Simulation summary

| crystal | symmetry | system | functional | remark | result | observed |
|---|---|---|---|---|---|---|
| h-boron nitride | - | substitutional erbium on the boron site | DD-RSH-CAM | a charge may not be stable; 4f levels left out | (+2/+1) thermodynamic transition level above the valence band edge 0.12 eV; (+2/+1) thermodynamic transition level below the conduction band edge 6.61 eV | - |
| Si | - | Rh at a substitutional site (Rh$_{Si}$), total spin moment of 1 μB in the 0 charge state and 0 μB in the -1 charge state | r²SCAN | this method missed its lab check | (0/-1) thermodynamic transition level above the valence band edge 0.74 eV; (0/-1) thermodynamic transition level below the conduction band edge 0.04 eV | Si (Fd-3m): defect level below the conduction band 0.33 eV (for Rh, acceptor, substitutional, hydrogenated sample) |
| ordered Ga$_{0.125}$Al$_{0.875}$N | Cm, no. 8 | N-site As (As$_{N}$), ordered alloy, substitution at a 2a site surrounded by 3 aluminum and 1 gallium atoms, on average 1.91 Å away | DD-RSH-CAM | an unsure finite-size correction | (+6/+1) thermodynamic transition level above the valence band edge 0.87 eV; (+6/+1) thermodynamic transition level below the conduction band edge 5.12 eV | - |
| AlN | - | Al-site Ru (Ru$_{Al}$), energetically preferred configuration in each charge state | HSE06 | not checked against measurements | (+1/0) thermodynamic transition level above the valence band edge 2.78 eV; d(E$_T$ − E$_V$)/dp, +1/0 level 6 meV/GPa; pressure dependence of the (+1/0) level depth below E$_C$, d(E$_C$ − E$_T$)/dP 38 meV/GPa | - |
| Cr_Mo–H_ad complex in free-standing monolayer 2H-MoS$_2$ | - | - | r²SCAN+rVV10 | such values missed their lab check | (+1/0) thermodynamic transition level above the valence band edge 0.31 eV; (+1/0) thermodynamic transition level below the conduction band edge 1.46 eV; ε(+1/0) − E$_{vac}$ -5.85 eV; (0/-1) thermodynamic transition level above the valence band edge 1.64 eV; (0/-1) thermodynamic transition level below the conduction band edge 0.13 eV; ε(0/-1) − E$_{vac}$ -4.52 eV | - |
| vacancy of P beside a vacancy of P across the layer in free-standing monolayer phosphorene | - | - | r²SCAN+rVV10 | such values missed their lab check | (0/-1) thermodynamic transition level above the valence band edge 1.38 eV; (0/-1) thermodynamic transition level below the conduction band edge -0.35 eV; ε(0/-1) − E$_{vac}$ -3.82 eV | - |
| alpha-Al2O3 | R-3c | C on O's site next to a vacancy of O, in its lowest form at each charge | DD-r²SCAN | its two charges lie on unlike sites or axes; not checked against measurements | (+1/0) thermodynamic transition level above the valence band edge 5.27 eV; d(E$_T$ − E$_V$)/dp, +1/0 level 2 meV/GPa; pressure dependence of the (+1/0) level depth below E$_C$, d(E$_C$ − E$_T$)/dP 48 meV/GPa | - |
| cubic diamond (C) | - | Ru at a substitutional site (Ru$_{C}$), total spin moment of 0 μB in the 0 charge state and 1 μB in the -1 charge state | HISS | this method missed its lab check | (0/-1) thermodynamic transition level above the valence band edge 5.35 eV; (0/-1) thermodynamic transition level below the conduction band edge 0.67 eV | - |
| Ta_W–H_ad complex in free-standing monolayer 2H-WSe$_2$ | - | - | r²SCAN+rVV10 | the same atoms are lower as another defect; such values missed their lab check | (0/-1) thermodynamic transition level above the valence band edge 1.80 eV; (0/-1) thermodynamic transition level below the conduction band edge -0.10 eV; ε(0/-1) − E$_{vac}$ -3.55 eV; (-1/-2) thermodynamic transition level above the valence band edge 2.30 eV; (-1/-2) thermodynamic transition level below the conduction band edge -0.60 eV; ε(-1/-2) − E$_{vac}$ -3.04 eV | - |
| c-BP | - | B-site La (La$_{B}$) | r²SCAN with HSE06 band edges | not converged with the cell's size; less sure for a partly filled d or f shell | (+1/0) thermodynamic transition level above the valence band edge 0.65 eV; (+1/0) thermodynamic transition level below the conduction band edge 1.31 eV | - |
| rhombohedral YOF | R-3m | C on F's site | DD-RSH-CAM | the host's gap may be too wide | (+3/+1) thermodynamic transition level above the valence band edge 4.70 eV; (+3/+1) thermodynamic transition level below the conduction band edge 3.82 eV; (+1/-1) thermodynamic transition level above the valence band edge 5.23 eV; (+1/-1) thermodynamic transition level below the conduction band edge 3.29 eV; (-1/-2) thermodynamic transition level above the valence band edge 5.79 eV; (-1/-2) thermodynamic transition level below the conduction band edge 2.73 eV | - |
| tetragonal MgF$_2$ | - | Mg-site Sn (Sn$_{Mg}$) | G0W0 from r²SCAN + r²SCAN relaxation energies | an unsure finite-size correction; a charge may not be stable; the host's gap may be too narrow; not converged with the cell's size; not checked against measurements | (+2/+1) thermodynamic transition level above the valence band edge 6.00 eV | - |
| In on Si's site in free-standing monolayer MoSi2N4 | - | - | r²SCAN+rVV10 | a carrier spreads over the cell; such values missed their lab check | (0/-1) thermodynamic transition level above the valence band edge 0.40 eV; (0/-1) thermodynamic transition level below the conduction band edge 1.50 eV; ε(0/-1) − E$_{vac}$ -5.07 eV | - |
| alpha-Si3N4 | P31c | interstitial Zn | DD-RSH-CAM | a lower state may be missing; the guest may have taken a host atom's site; this method missed its lab check | (0/-3) thermodynamic transition level above the valence band edge 6.05 eV; (0/-3) thermodynamic transition level below the conduction band edge 1.20 eV | - |
| HfZrO4 | P21 | Gd on Zr's site, an ordered alloy | DD-RSH-CAM | this method missed its lab check; 4f levels left out | (+1/-1) thermodynamic transition level above the valence band edge 1.49 eV; (+1/-1) thermodynamic transition level below the conduction band edge 5.25 eV | - |
| ferroelectric LiNbO$_3$ | - | Li-site Mo (Mo$_{Li}$) | HSE06 | less sure for a partly filled d or f shell; the host's gap is unsure | (+3/+2) thermodynamic transition level above the valence band edge 3.18 eV; (+3/+2) thermodynamic transition level below the conduction band edge 2.05 eV; (+2/+1) thermodynamic transition level above the valence band edge 4.20 eV; (+2/+1) thermodynamic transition level below the conduction band edge 1.03 eV; (+1/-1) thermodynamic transition level above the valence band edge 4.30 eV; (+1/-1) thermodynamic transition level below the conduction band edge 0.93 eV | - |
| interstitial C inside the layer in free-standing monolayer 2H-WS2 | - | - | r²SCAN+rVV10+SOC | the same atoms are lower as another defect; a charge between them is left out, and may be lower; an unsure charge correction; such values missed their lab check | (0/-2) thermodynamic transition level above the valence band edge 2.36 eV; (0/-2) thermodynamic transition level below the conduction band edge -0.65 eV; ε(0/-2) − E$_{vac}$ -3.36 eV | - |
| zincblende SiC | - | C-site vanadium | HSE06 | less sure for a partly filled d or f shell; this method missed its lab check | (+3/+2) thermodynamic transition level above the valence band edge 0.66 eV; (+3/+2) thermodynamic transition level below the conduction band edge 1.56 eV; (+2/+1) thermodynamic transition level above the valence band edge 1.25 eV; (+2/+1) thermodynamic transition level below the conduction band edge 0.98 eV; (+1/0) thermodynamic transition level above the valence band edge 1.79 eV; (+1/0) thermodynamic transition level below the conduction band edge 0.43 eV | - |
| O2 on Se's site in free-standing monolayer 1T-SnSe2 | - | - | rev-vdW-DF2 | one charge is never the lowest in HSE06 (negative U); such values missed their lab check | (+1/0) thermodynamic transition level above the valence band edge -0.20 eV; (+1/0) thermodynamic transition level below the conduction band edge 0.91 eV; ε(+1/0) − E$_{vac}$ -6.38 eV | - |
| N on O's site in amorphous Ga-Zn oxide (Ga:Zn = 2:1) | - | at an O site originally bonded to Ga at 1.85 Å, Ga at 1.90 Å, Ga at 1.90 Å | r²SCAN | a learned potential made the glass; not checked against measurements, and a related check on crystals missed; one site in one model | (+1/-1) thermodynamic transition level above the valence band edge 0.76 eV | - |
| anatase TiO2 | I41/amd | N on O's site next to N on O's site, in its lowest form at each charge | HSE06 | the pair may not be bound; its two charges lie on unlike sites or axes; not checked against measurements | (+2/-2) thermodynamic transition level above the valence band edge 2.99 eV; d(E$_T$ − E$_V$)/dp, +2/-2 level -13 meV/GPa; pressure dependence of the (+2/-2) level depth below E$_C$, d(E$_C$ − E$_T$)/dP 12 meV/GPa | - |
| cubic SrTiO3 | Pm-3m | Ni on Sr's site | DD-RSH-CAM | less sure for a partly filled d or f shell; this method missed its lab check | (+2/+1) thermodynamic transition level above the valence band edge 0.62 eV; (+2/+1) thermodynamic transition level below the conduction band edge 3.65 eV; (+1/0) thermodynamic transition level above the valence band edge 1.02 eV; (+1/0) thermodynamic transition level below the conduction band edge 3.25 eV | - |
| cubic Y2O3 | Ia-3 | B on O's site | r²SCAN with HSE06 band edges | an unsure finite-size correction; a charge may not be stable; the host's gap may be too narrow | (+5/+4) thermodynamic transition level above the valence band edge 2.46 eV; (+5/+4) thermodynamic transition level below the conduction band edge 3.19 eV | - |
| wurtzite GaN | P63mc | F on N's site, in its lowest form at each charge | DD-r²SCAN | not checked against measurements | (+2/0) thermodynamic transition level above the valence band edge 2.94 eV; d(E$_T$ − E$_V$)/dp, +2/0 level -3 meV/GPa; pressure dependence of the (+2/0) level depth below E$_C$, d(E$_C$ − E$_T$)/dP 40 meV/GPa | - |
| ZnInGaO$_4$ | R3m, no. 160 | Ar interstitial defect (Ar$_{i}$) | r²SCAN with HSE06 band edges | the carriers may be the host's own; a lower state may be missing; the host's gap may be too narrow; the carriers probably lie mostly on the host's atoms | (+2/0) thermodynamic transition level above the valence band edge 1.91 eV; (+2/0) thermodynamic transition level below the conduction band edge 1.12 eV | - |
| a-SiOₓ, x = 1.5, with a single Mg interstitial | - | mean over the most stable site of each cell | HSE06 on r²SCAN geometries | not checked against measurements; the glass is a bond-switching model | (+2/0) thermodynamic transition level above the valence band edge 1.71 eV | - |
| sinoite (Si$_2$ON$_2$) | - | Si-site C (C$_{Si}$) | G0W0 from r²SCAN + r²SCAN relaxation energies | an unsure finite-size correction; the host's gap may be too narrow; the carriers probably lie mostly on the host's atoms; not converged with the cell's size; not checked against measurements | (0/-2) thermodynamic transition level above the valence band edge 5.91 eV | - |
| m-HfO$_2$ | - | Hf-site Pd (Pd$_{Hf}$), total spin moment of 0 μB in the -2 charge state and 1 μB in the -3 charge state | HSE06 | - | (-2/-3) thermodynamic transition level above the valence band edge 4.41 eV; (-2/-3) thermodynamic transition level below the conduction band edge 1.31 eV | - |
| ZnTe | - | Cr interstitial defect (Cr$_{i}$) | HSE06 | a lower state may be missing; the guest may have taken a host atom's site; spin-orbit coupling matters here, and is left out; less sure for a partly filled d or f shell; this method missed its lab check | (+1/0) thermodynamic transition level above the valence band edge 1.87 eV; (+1/0) thermodynamic transition level below the conduction band edge 0.45 eV | - |
| Ti_Mo–V_Se complex in free-standing monolayer 2H-MoSe$_2$ | - | - | dielectric-dependent range-separated hybrid r²SCAN | such values missed their lab check | (-1/-2) thermodynamic transition level above the valence band edge 1.94 eV; (-1/-2) thermodynamic transition level below the conduction band edge 0.49 eV; ε(-1/-2) − E$_{vac}$ -4.04 eV | - |
| wurtzite CdS | - | Si interstitial defect (Si$_{i}$) | r²SCAN+rVV10 with HSE06 band edges | a lower state may be missing; the guest may have taken a host atom's site; an unsure finite-size correction | (+4/+2) thermodynamic transition level above the valence band edge 0.88 eV; (+4/+2) thermodynamic transition level below the conduction band edge 1.35 eV | - |
| As$_2$Se$_3$ | C2/m, no. 12 | As-site Ru (Ru$_{As}$), 4i Wyckoff site, 6 Se neighbours, mean distance 2.68 Å | DD-RSH-CAM | may be too deep; less sure for a partly filled d or f shell; this method missed its lab check | (0/-1) thermodynamic transition level above the valence band edge 0.57 eV; (0/-1) thermodynamic transition level below the conduction band edge 0.37 eV | - |